[PBEsol] hcp Ru (213̄1) twin grain boundary with Co solute atoms, solute coverage 1.07 atoms/nm² (remark: the same calculation in r2SCAN missed its lab check): segregation energy from its most stable site in bulk Ru (negative if bound) (most stable site) = -0.50 eV